| compound | system | method | remark | log10 of the uptake rate on W(110) over that on Si3N4 (250 °C) | log10 of the uptake rate on W(110) over that on Si3N4 (400 °C) | log10 of the uptake rate on W(110) over that on Si3N4 (550 °C) |
|---|---|---|---|---|---|---|
| bare W(110) versus amorphous Si3N4 with 4.3 NH2 and 4.3 NH per nm² | initial uptake of MoCl5 after the inhibitor thiophene (100 Pa; a layer with a one-molecule gap in each cell wherever it stays), precursor at 10 Pa | transition-state theory on r²SCAN+rVV10 (no better than guessing on published processes) | this method missed its lab check on sticking probabilities; first steps on ideal surfaces, not a film's selectivity; one patch of a glass that a learned potential made; the slab has a lower form; this approach missed its lab check on selectivity; uptake on Si3N4 may be too high; uptake on W(110) may be too high | 0.0 | 0.1 | 0.5 |